Computed values

* Sr3(SeO3)2I2 (C2): DFT-r2SCAN electron mass (along a) 1.8 m_e, electron mass (along b) 3.1 m_e, electron mass (normal to the ab plane) 4.4 m_e
* PrLaLi₂O₂Se₂ (P4mm): DFT-r2SCAN electron mass (in the ab plane) 0.40 m_e, electron mass (along c) 1.5 m_e
* Hg₃K₂F₈ (C2/m): DFT-r2SCAN electron mass (along b) 0.62 m_e, electron mass (at 2° from c) 0.65 m_e, electron mass (at 2° from the normal to the bc plane) 0.93 m_e
* ZnBa₂TeSe₅ (Cmc2₁): r²SCAN+rVV10 electron mass (along a) 0.15 m_e, electron mass (along c) 0.53 m_e
* Cs2BeTe2 (Ibam): r²SCAN+rVV10 electron mass (along c) 0.57 m_e, electron mass (along b) 0.74 m_e, electron mass (along a) 0.84 m_e
* Mo₂BiAgO₈ (I4̄m2): DFT-r2SCAN electron mass (in the ab plane) 2.4 m_e, electron mass (along c) 0.71 m_e
* MgZn2O3 (Cc): DFT-r2SCAN electron mass (at 3° from the normal to the ab plane) 0.28 m_e, electron mass (at 3° from a) 0.28 m_e, electron mass (along b) 0.28 m_e
* TiOCl (Pmmn): r²SCAN+U+rVV10 electron mass (along b) 0.84 m_e, electron mass (along a) 42 m_e
* In₃CuP₂S₂ (P4̄m2): DFT-r2SCAN electron mass (in the ab plane) 0.094 m_e, electron mass (along c) 0.074 m_e
* V₂TiCl₆ (C2/m): r²SCAN+U+rVV10 electron mass (along b) 12 m_e
* C₂₄H₁₆N₈O₁₂ (P1̄): r²SCAN+rVV10 electron mass (at 2° from a) 3.3 m_e, electron mass (at 4° from the normal to the ac plane) 17 m_e, electron mass (at 7° from c) 44 m_e
* K2Mn3O7 (P-1): r²SCAN+U electron mass (at 11° from the normal to the ab plane) 3.0 m_e, electron mass (at 8° from [110]) 4.5 m_e, electron mass (at 10° from [1−10]) 11 m_e
* PuTlGe₂Br₈ (P1̄): r²SCAN+rVV10 electron mass (at 13° from the normal to the ac plane) 16 m_e, electron mass (at 12° from a) 19 m_e
* GdAg2O4 (C2/c): DFT-r2SCAN electron mass (at 3° from c) 1.8 m_e, electron mass (at 3° from the normal to the bc plane) 3.3 m_e, electron mass (along b) 3.8 m_e
* ThAg₂K₂Te₄ (C2/m): r²SCAN+rVV10 electron mass (along b) 0.43 m_e, electron mass (at 2° from c) 0.46 m_e, electron mass (at 2° from the normal to the bc plane) 2.6 m_e
* NiCuAg₂F₆ (P2₁/c): r²SCAN+U electron mass (along b) 5.6 m_e, electron mass (along a) 10 m_e
* ErPS4 (I41/acd): DFT-r2SCAN electron mass (in the ab plane) 1.8 m_e, electron mass (along c) 1.4 m_e
* MgCaGe₂S₆ (C2/c): DFT-r2SCAN electron mass (along [10−1]) 0.37 m_e, electron mass (at 24° from the normal to the ab plane) 0.67 m_e, electron mass (along b) 0.85 m_e
* Cs₄HCl₂F (P2/m): r²SCAN+rVV10 electron mass (along b) 0.54 m_e, electron mass (at 7° from the normal to the bc plane) 0.67 m_e, electron mass (at 7° from c) 1.2 m_e
* Sm₂As₄O₉ (P1̄): DFT-r2SCAN electron mass (at 26° from [110]) 1.3 m_e, electron mass (at 15° from the normal to the ab plane) 2.2 m_e, electron mass (at 19° from [1−10]) 4.2 m_e
* FrBiC₂O₆ (C2/c): DFT-r2SCAN electron mass (at 8° from [10−1]) 2.4 m_e, electron mass (along b) 3.8 m_e, electron mass (at 22° from [101]) 3.8 m_e
* Si (P222₁): DFT-r2SCAN electron mass (along c) 0.23 m_e, electron mass (along b) 0.29 m_e, electron mass (along a) 0.76 m_e [experiment: Si (phase not stated): electron mass 0.19 m_e (light electrons (smaller of two masses)), electron mass 0.19 m_e (smallest effective mass)]
* Na3LaMn3O3(AsO4)3 (P63/m): r²SCAN+U electron mass (in the ab plane) 5.8 m_e, electron mass (along c) 1.9 m_e
* C₅H₄O₄ (Cmcm): r²SCAN+rVV10 electron mass (along b) 4.2 m_e, electron mass (along a) 4.9 m_e, electron mass (along c) 5.8 m_e
* Rb2PdI4 (P4/mmm): r²SCAN+rVV10 electron mass (in the ab plane) 0.46 m_e, electron mass (along c) 5.6 m_e
* Lu(CO₃)(OH) (P2₁2₁2₁): DFT-r2SCAN electron mass (along b) 4.2 m_e, electron mass (along c) 5.3 m_e, electron mass (along a) 5.5 m_e
* DyGdS₂Cl₂ (Pmm2): r²SCAN+rVV10 electron mass (along b) 4.8 m_e, electron mass (along a) 8.1 m_e, electron mass (along c) 19 m_e
* Sr4Zn3F14 (P-62m): DFT-r2SCAN electron mass (in the ab plane) 0.56 m_e, electron mass (along c) 0.64 m_e
* CaSnSe3 (R-3): r²SCAN+rVV10 electron mass (in the ab plane) 0.21 m_e, electron mass (along c) 0.22 m_e
* MgCo2V2O8 (Pm): r²SCAN+U electron mass (at 6° from c) 2.6 m_e, electron mass (at 6° from the normal to the bc plane) 4.9 m_e, electron mass (along b) 6.0 m_e
* Ga₂TeS₂ (Cc): r²SCAN+rVV10 electron mass (at 12° from the normal to the ab plane) 0.25 m_e, electron mass (along b) 0.32 m_e, electron mass (at 12° from a) 0.39 m_e
* HfTl₂Br₄Cl₂ (C2/m): r²SCAN+rVV10 electron mass (along b) 0.93 m_e, electron mass (at 17° from c) 1.3 m_e, electron mass (at 17° from the normal to the bc plane) 6.2 m_e